DFT results

rutile GeO2 (P42/mnm), Al on Ge's site next to Al on Ge's site, charge -1, spin 1/2, about Cs symmetry, nucleus: Ge with 6 O at 1.84 to 1.97 Å, 1.97 Å from the atom with the most spin | HSE06 | ⁷³Ge quadrupolar coupling constant 22.6 MHz | quadrupole asymmetry parameter 0.07 | atomic spin population (Voronoi partitioning) -0.008 electrons | integrated s spin density inside the atomic PAW sphere -0.003 electrons | p-orbital spin population in the atom's PAW sphere -0.007 electrons | N_d↑ − N_d↓ in the atom's PAW sphere -0.002 electrons
Si₂Cl₆* → SiCl₂SiCl₃* + Cl*, Ni/Si-terminated NiSi(111), 1.9 acac nm⁻² precoverage, 1.54 nm² cell, acac: acetylacetonate | optB88-vdW//rev-vdW-DF2 (remark: the same calculation in rev-vdW-DF2 missed its lab check on clean surfaces' barriers) | activation energy from the adsorbed reactant 0.86 eV | apparent activation energy relative to the gas-phase reactant -0.01 eV
amorphous In-Ga-Zn oxide (In:Ga:Zn = 3:1:1), In atom (neighbours O at 2.05, 2.08, 2.09 and 2.22 Å; H at 2.02 Å; nearest metal Zn at 3.15 Å; 2.02 Å from the defect) at an O vacancy holding one H (charge +1; as H on metal; the missing O was bonded to 4 In; nearest metals In at 2.1 Å, In at 2.3 Å, In at 2.3 Å, In at 2.5 Å and In at 3.1 Å) | HSE06 ΔSCF on r2SCAN geometries (remark: not checked against measurements; a learned potential made the glass; without the cell's charged background, about 0.2 eV higher per unit of positive charge) | In 3d binding energy relative to the average for indium in the defect-free film 0.18 eV
amorphous In-Ga-Zn oxide (In:Ga:Zn = 10:1:1), In atom (neighbours O at 2.06, 2.08, 2.12, 2.15 and 2.49 Å; nearest metal In at 3.17 Å; 3.2 Å from the defect) at interstitial H (charge +1; as a hydroxyl; nearest metals In at 2.5 Å, In at 2.6 Å, In at 2.6 Å, In at 2.7 Å and In at 3.2 Å) | HSE06 on r2SCAN geometries (remark: such values missed their lab check, which had only other elements; a learned potential made the glass) | indium-115 quadrupolar coupling C_Q -257 MHz | η (EFG) 0.81
trinickel silicide (Pm-3m), Sᵢ migration | r2SCAN (remark: not checked against measurements; the small cell strains the interstitial, raising its energy; the small cell strains the saddle, raising its energy; one hop wasn't confirmed by a DFT saddle, so a barrier may be higher) | migration barrier for 3D diffusion without ZPE correction 0.49 eV | migration energy for three-dimensional diffusion including zero-point energy 0.48 eV
a-Si:H (10% H, H₁₂Si₁₀₈ cell), reaction Si-H + CH3OH → Si-OCH3 + H2 of one molecule with one Si-H bond, mean value for 3 representative bonds | rev-vdW-DF2 on r2SCAN+rVV10 geometries (remark: barely checked against measurements; a learned potential made the glass; probably about 0.2 eV too low, to judge by coupled cluster on molecules) | activation energy relative to the molecule's lowest-energy state next to the bond 2.21 eV
outward diffusion of S at the Si/Ti-terminated Ti5Si3(0001) surface, 2.1 S atoms/nm², from its most stable site 2.15 to 4.3 Å deep to that up to 2.15 Å deep | RPBE + harmonic transition-state theory on rescaled rev-vdW-DF2 geometries and vibrations (remark: not checked against measurements) | log₁₀ rate constant (s⁻¹) at 200 °C -25.2 | log₁₀ rate constant (s⁻¹) at 300 °C -18.5 | log₁₀ rate constant (s⁻¹) at 400 °C -13.9
perovskite SrZrO3 with 2 In for Zr and 1 O vacancy in 8 formula units, lowest arrangement found, stress-free, space group Pm, pseudocubic axes a ≤ b ≤ c | LDA (remark: not checked against measurements; includes local shifts around the defects) | average Zr polar off-centering along a 0.000 Å | b component of the average Zr polar displacement 0.023 Å | avg. Zr polar shift ∥ c 0.024 Å | ionic polarisation using formal charges 3.0 μC cm⁻²
SiF₂(CH₃)₂* → SiF₂CH₃* + CH₃* on Pt(111) | harmonic transition-state theory on optB88-vdW//rev-vdW-DF2 (remark: the same calculation in rev-vdW-DF2 missed its lab check on barriers) | log₁₀ of the forward rate constant k_f (s⁻¹) at 200 °C -1.6 | log₁₀ of the forward rate constant k_f (s⁻¹) at 300 °C 0.6 | log₁₀ of the forward rate constant k_f (s⁻¹) at 400 °C 2.1 | common logarithm of the rate constant of the back reaction in s⁻¹ per site, at 300 °C and unit coverages -6.6 | log10 of the reaction probability per gas-surface collision at 300 °C -10.8
beta-Ga2O3 (C2/m), Li on Ga's site next to Zn on Ga's site, charge 0, spin 1/2, on the Ga site with 4 O at a mean 1.84 Å and the Ga site with 4 O at a mean 1.84 Å, about C1 symmetry, nucleus: O with 2 Ga at 1.87 to 1.98 Å and 1 Li at 1.93 Å, with the most spin | r2SCAN on HSE06 geometries | ¹⁷O NQCC -7.44 MHz | atomic spin population (Voronoi partitioning) 0.598 electrons
a-InGaO (In:Ga = 1:5), O atom (bonded to 2 In and 1 Ga; 3.09 Å from the defect) at an O vacancy holding two H (charge +2; as one H on metal and a hydroxyl; the missing O was bonded to 3 Ga; nearest metals Ga at 1.9 Å, Ga at 1.9 Å, Ga at 3.1 Å, Ga at 3.8 Å and Ga at 3.9 Å) | r2SCAN (remark: not checked against measurements; a learned potential made the glass; without the cell's charged background, about 0.2 eV higher per unit of positive charge; with the core hole its sign may differ) | O 1s binding energy shift in the initial-state approximation, relative to the O mean in the pristine film 0.22 eV | initial-state contribution to the O 1s binding energy shift, referenced to the same atom with no defect present 0.12 eV
Si(110), with one H on each top Si atom, etch step H2O2(g) → H2O (near the surface, with no covalent bond to it) + O (on the site's own Si and its neighbour H), with the surface's Si-H parted (the first reaction of H2O2 near the Si-Si back bond of (*Si)(*SiH)2SiH), 1.25 nm² cell | r2SCAN+rVV10 (remark: its k-points omit Γ, so the gap may be too wide) | vacuum-aligned HOMO level of the starting slab -5.31 eV | slab LUMO energy vs. vacuum before the reaction step -3.23 eV
step Rh(CH₂CHCH₂)* + O* ⟶ CH₂CH(CH₂)O* + Rh* on the Rh(100) slab | rev-vdW-DF2 (remark: the saddle is only one stage's, and another may be higher; DFT didn't follow the whole path) | TS Rh···C distance (bond cleavage) 3.51 Å | carbon-oxygen distance in the activated complex (bond being formed) 1.45 Å | rigid-slab imaginary frequency at the first-order saddle point, given as a positive number 73 cm-1 | Bader charge on the adsorbate in the transition state (net) -0.65 e | E_ZPE(TS) − E_ZPE(IS) 0.08 eV
Re transport along the coincidence interface of Mo(110) with TiN(111), Ti-terminated, near-coincidence 14:13 cell, rotated through 0.8°, TiN layer under 0.2% and -2.7% in-plane strain | r2SCAN (remark: this method missed its lab check; an idealized interface; may depend on the cell's width) | rhenium interstitial or interstitialcy migration barrier in the [-111] direction 0.72 eV | rhenium interstitial or interstitialcy migration barrier in the [1-12] direction 0.72 eV
CH₄ adsorption complex on clean Nb(110), 0.81 intact molecules per nm² | vdW-DF2 (remark: the same calculation in r2SCAN+rVV10 missed its lab check) | E_ads (negative for stable adsorption) -0.11 eV
initially bare Cu(111) after adding 9.1 Cl per nm², one impact of a neutral 25 eV Ar atom, incident along the normal, aimed at a point 0.1 Å from the middle of the widest gap between the top atoms, on a line that passes 0.09 Å from Cu 0.5 Å below the top and 1.39 Å from Cu 2.5 Å below the top, slab at 0 K, depth below the host's uppermost atom (above it counts as negative) | r2SCAN molecular dynamics (remark: the total energy wasn't well conserved; one trajectory, not a mean) | potential energy change at 516.5 fs 5.10 eV